{"formula": "interface of GaAs with In0.3125Al0.25Ga0.4375As0.3125P0.6875 (substrate: GaAs(001))", "xc": "HSE06+SOC", "CBO (In0.3125Al0.25Ga0.4375As0.3125P0.6875 relative to GaAs) [eV]": 0.292, "VBO (GaAs relative to In0.3125Al0.25Ga0.4375As0.3125P0.6875) [eV]": 0.397, "calculated Eg(GaAs) [eV]": 1.30, "calculated Eg(In0.3125Al0.25Ga0.4375As0.3125P0.6875) [eV]": 1.99}
{"formula": "Cu (111)/scheelite-structured PbWO4 (101) interface", "xc": "r2SCAN+rVV10", "remark": "this method failed a lab check: a work of adhesion's change between two substrates", "interfacial cleavage energy [J/m^2]": 0.630, "effective work of adhesion min(W_sep, 2γ_metal) [J/m^2]": 0.632, "wetting angle [deg]": 131}
{"formula": "Rh (111)/1L GaSe contact", "xc": "r2SCAN+rVV10", "work per unit area to rigidly separate the interface [J/m^2]": 1.25, "monolayer–substrate separation [Å]": 2.28, "WF of the contact [eV]": 5.18, "vacuum level shift on adding the 2D layer [eV]": -0.753}
{"formula": "NaCl-type TmN (100) deposited on cubic GaAs (110)", "xc": "r2SCAN+rVV10 with HSE06 band edges", "remark": "4f levels left out", "VBO (TmN relative to GaAs) [eV]": -0.131, "CBO (TmN relative to GaAs) [eV]": -0.502}
{"formula": "Pm-3m CuAu3(100) on P4mm BaTiO3(100), fit 3", "xc": "r2SCAN+rVV10", "remark": "this method failed a lab check: work of separation", "work of separation (WoS) [J/m^2]": 1.03}
{"formula": "tetragonal BaTiO3 (100) deposited on rhombohedral YOF (0001)", "xc": "r2SCAN+rVV10 with HSE06 band edges", "VBO (BaTiO3 relative to YOF) [eV]": 0.369, "CBO (BaTiO3 relative to YOF) [eV]": -3.01}
{"formula": "tetragonal TaMoN (001) on cubic CdTe (100)", "xc": "r2SCAN+rVV10 with HSE06 band edges", "remark": "this method failed a lab check: a barrier's change between two metals on one substrate", "Schottky barrier to the conduction band [eV]": -0.226, "Schottky barrier to the valence band [eV]": 1.52}
{"formula": "film of monoclinic Ta2Se3 (10-1) on cubic RuGe (110)", "xc": "r2SCAN+rVV10", "shortest film–substrate distance [Å]": 2.52, "interface dipole [eV]": -0.519}
{"formula": "film of orthorhombic Ca3VN3 (001) on tetragonal AlInP2 (100) [zincblende (110)]", "xc": "r2SCAN+rVV10", "work of separation (WoS) [J/m^2]": 1.56, "shortest film–substrate distance [Å]": 1.90, "interface dipole [eV]": -1.61}
{"formula": "Fm-3m VN(100) on Cmcm CsCuO(110)", "xc": "r2SCAN+rVV10 with HSE06 band edges", "remark": "this method failed a lab check: a barrier's change between two metals on one substrate", "Schottky barrier to the conduction band [eV]": 1.56, "Schottky barrier to the valence band [eV]": 0.626}
{"formula": "M'-type GdTaO4 (001) deposited on kesterite-type Cu2ZnSnS4 (001), coincidence cell 3", "xc": "r2SCAN+rVV10 with HSE06 band edges", "remark": "4f levels left out", "VBO (GdTaO4 relative to Cu2ZnSnS4) [eV]": -3.09, "CBO (GdTaO4 relative to Cu2ZnSnS4) [eV]": 1.18}
{"formula": "film of face-centered cubic Ag (110) on triclinic Ca2V2O7 (001)", "xc": "r2SCAN+rVV10", "shortest film–substrate distance [Å]": 2.32, "interface dipole [eV]": 0.290}
{"formula": "film of Ta on InAlP2 (110)", "xc": "r2SCAN with HSE06 band edges", "remark": "this method failed a lab check: a barrier's change between two contacts on one III–V crystal; this method failed a lab check: a barrier's change between two nitrides or other such compounds on Si or Ge", "Schottky barrier to the conduction band [eV]": 1.09, "Schottky barrier to the valence band [eV]": 1.14}
{"formula": "monolayer antimonene on HfTe2", "xc": "r2SCAN+rVV10 with HSE06 band edges", "remark": "this method failed a lab check: a barrier's change between two contacts, against spectra", "Schottky barrier to the conduction band [eV]": 1.40, "Schottky barrier to the valence band [eV]": 0.0681}
{"formula": "Fm-3m KBr(110) on I-42d CuInSe2(110)", "xc": "r2SCAN+rVV10 with HSE06 band edges", "VBO (KBr relative to CuInSe2) [eV]": -2.65, "CBO (KBr relative to CuInSe2) [eV]": 2.12}
{"formula": "AlSb/In0.1875Ga0.8125Sb on AlSb(001)", "xc": "HSE06+SOC", "CBO (In0.1875Ga0.8125Sb relative to AlSb) [eV]": -0.655, "VBO (AlSb relative to In0.1875Ga0.8125Sb) [eV]": -0.500, "calculated Eg(AlSb) [eV]": 1.54, "calculated Eg(In0.1875Ga0.8125Sb) [eV]": 0.387}
{"formula": "In on GaAs(110)", "xc": "r2SCAN with HSE06 band edges", "remark": "this method failed a lab check: a barrier's change between two contacts on one III–V crystal; this method failed a lab check: a barrier's change between two nitrides or other such compounds on Si or Ge", "Schottky barrier to the conduction band [eV]": 0.892, "Schottky barrier to the valence band [eV]": 0.334, "lab value": "In on GaAs: Schottky barrier for electrons 0.82 eV (300 K, n-type), Schottky barrier for holes 0.55 eV (single crystal, (110) face, in situ cleaved, p-type, UPS)"}
{"formula": "film of body-centered cubic Na (100) on hexagonal Zr5Si3 (10-10), coincidence cell 2", "xc": "r2SCAN+rVV10", "work of separation (WoS) [J/m^2]": 1.22, "shortest film–substrate distance [Å]": 2.94, "contact potential difference (CPD) [eV]": -1.04}
{"formula": "film of orthorhombic inverse perovskite Sr3SiO (100) on α-GaF3 (10-14)", "xc": "r2SCAN+rVV10", "work of separation (WoS) [J/m^2]": 2.61, "shortest film–substrate distance [Å]": 2.26, "interface dipole [eV]": -3.82}
{"formula": "Ir (111)/ZrO2 (210) (polar orthorhombic hafnia type) interface", "xc": "r2SCAN+rVV10", "remark": "this method failed a lab check: a work of adhesion's change between two substrates", "interfacial cleavage energy [J/m^2]": 1.25, "effective work of adhesion min(W_sep, 2γ_metal) [J/m^2]": 1.25, "wetting angle [deg]": 125}
{"formula": "amorphous SiO2/HfO2 with a mixed-oxide dipole layer (75% Nd, 25% V)", "xc": "r2SCAN meta-GGA", "remark": "a learned potential made the glass", "added stack thickness Δt [Å]": 2.87, "(E − E_crystalline oxide) per cation [eV]": -0.430}
{"formula": "film of hexagonal Ru2B3 (10-10) on B2 TmTl (110)", "xc": "r2SCAN+rVV10", "work of separation (WoS) [J/m^2]": 3.17, "shortest film–substrate distance [Å]": 2.54, "contact potential difference (CPD) [eV]": 1.33}
{"formula": "Fm-3m Al(111) on Pm-3n Mo3Ga(100), fit 3", "xc": "r2SCAN+rVV10", "work of separation (WoS) [J/m^2]": 4.08, "shortest film–substrate distance [Å]": 2.58, "contact potential difference (CPD) [eV]": -0.0777}
{"formula": "film of cubic ScSe (100) on tetragonal Sr2TiO4 (001)", "xc": "r2SCAN+rVV10", "shortest film–substrate distance [Å]": 1.96, "interface dipole [eV]": 1.88}